* glassy phosphosilicate network of composition Si32P4O74 with 0.125 P atoms per Si, reaction P-O + CH3OH → P-OCH3 + H-O of one molecule with one P-O bond, average of 3 typical bonds: r²SCAN+rVV10 (remark: this method missed its lab check on reaction energies; the glass is a bond-switching model; at some sites the search may have missed a lower form) Δ_rE relative to the infinitely separated molecule and glass, negative if exoergic 0.32 eV
* alpha-Al2O3 in No. 167, Bi substitutional on Al, charge -1, spin 1/2, about C3 symmetry, nucleus: O with 3 Al at 1.80 to 1.91 Å, 2.6 Å from the atom with the most spin, mean of 3 alike: HSE06 ¹⁷O isotropic hyperfine coupling constant -53.7 MHz, anisotropic part b of the ¹⁷O hyperfine interaction (A∥ = a_iso + 2b) -7.18 MHz, eQV_zz/h at the ¹⁷O nucleus 3.07 MHz, asymmetry parameter of the electric-field-gradient (EFG) tensor 0.76, Voronoi spin population of the atom 0.059 electrons, spin-up minus spin-down s occupation in the atom's PAW sphere 0.006 electrons
* α-cristobalite SiO2(101) with 4.9 single silanols per nm², C atom (in C8H17N2Ni; bonded to H, N and 2 C; C-N 1.46 Å, C-C 1.52 to 1.53 Å) of the adsorbed product of the step O-H* + Ni(iPr-amd)2 → O-Ni(iPr-amd)* + HiPr-amd (iPr-amd = N,N'-diisopropylacetamidinato), coverage 0.61 per nm²: r²SCAN on r²SCAN+rVV10 geometries (remark: the product may have lower forms) ground-state Bader charge of C 0.40 e, Bader charge on C in the core-hole state, including the charge of the hole -0.72 e, number of electrons gained by the adsorbate on core-hole formation from Bader analysis, which overestimates the charge transfer 0.11
* diamond cubic Si, complex of a Se substitutional and a Pt substitutional, charge +1, spin 1/2, about C1 symmetry, nucleus: Si with 4 Si at 2.35 to 2.36 Å, 5.93 Å from the atom with the most spin: PBEsol on HSE06 geometries (remark: sensitive to the k-mesh; the isotropic part lacks core polarization) A_iso(²⁹Si) -24.6 MHz, ²⁹Si dipolar hyperfine coupling T (A∥ = a_iso + 2T) -2.63 MHz
* solid Ga(C5H7O3)3 (C5H7O3 has SMILES COC(=O)C=C(C)[O-]), hypothetical P-1 molecular crystal with 2 formula units in the primitive cell, packing taken from the Al analog: rev-vdW-DF2 (remark: this method missed its lab check on differences between like compounds; this functional's sublimation energies depend on the pseudopotentials) molar enthalpy of sublimation at T = 298 K 139.4 kJ/mol
* monoclinic HfO2, Re substitutional on Hf: r²SCAN with HSE06 band edges (remark: a further charge may be stable) lower limit of the stable charge states -5 e
* Pd2In in No. 62: r²SCAN (remark: not checked against measurements) areal ballistic conductance for transport normal to the (001) plane 0.673 ×10¹⁵ S/m², areal ballistic conductance for transport normal to the (100) plane 0.438 ×10¹⁵ S/m², areal ballistic conductance for transport normal to the (010) plane 0.606 ×10¹⁵ S/m², areal ballistic conductance for transport normal to the (110) plane 0.551 ×10¹⁵ S/m², areal ballistic conductance for transport normal to the (101) plane 0.501 ×10¹⁵ S/m², areal ballistic conductance for transport normal to the (011) plane 0.660 ×10¹⁵ S/m²
* RuAl in No. 221, chemical (antisite) disorder, long-range order 0.00, with 1 for full order and 0 for random, initialized ferromagnetically, frozen ions, averaged over crystal directions: PBEsol + Kubo-Greenwood (remark: not checked against measurements; a cell changed shape, which a film might not allow; it may no longer have this structure; relaxed without spin) ρ_0↑ (↑ = spin parallel to the starting moments) 370 micro-ohm cm, single-spin-channel residual resistivity ρ_0 (spin antiparallel to the initial magnetisation) 370 micro-ohm cm
* the aqueous cleavage of the Al-O bond of [Al(OH)3-OSi(OH)3]⁻ (a cluster model of a silicate of Al) by HCl, 3 further explicit waters, etchant at 1 mol/L, its parts already together, a path on which the metal first binds the new group: r²SCAN-D4/SMD//B3LYP-D4 (remark: this method missed its lab check; includes the metal's uptake of water; the metal may hold too few waters; forms with a further bridge, which can be much lower, were left out) ΔG‡(TS1) vs. separated reactants (Al–Cl formation + H transfer, 25 °C) 6.6 kJ/mol
* second transition structure in the aqueous cleavage of the silicon-silicon bond of Si(SiH3)2(OH)-SiH3 (a cluster model of silicon) by OH⁻, 2 further explicit waters, etchant at 1 mol/L, associative path; at this point: Si-Si breaks: ωB97M-V/SMD//B3LYP-D4 Si–Si(leaving group) Wiberg bond index 0.45, central Si atomic charge (IAO) 0.95 e, IAO partial charge of the leaving silicon atom -0.07 e
* GaSb in No. 216, isotropic in-plane tensile strain, (111) orientation, out-of-plane lattice spacing optimized: RPBE true stress averaged over the two in-plane directions at ε_biax = 24% 6.80 GPa
* Si-H bond of SiH(SiH3)2-H, a cluster model of Si, cleaved in water by OH⁻ with N(CH3)4⁺, associative reaction path, 1 M etchant as a preformed complex, 3 added explicit waters: ωB97M-V/SMD//B3LYP-D4 (remark: this method missed its lab check; rough, as its top isn't a saddle) log10 of the pseudo-first-order Eyring rate constant per bond in s⁻¹ at 25 °C and 1 mol/L preassociated etchant 1.2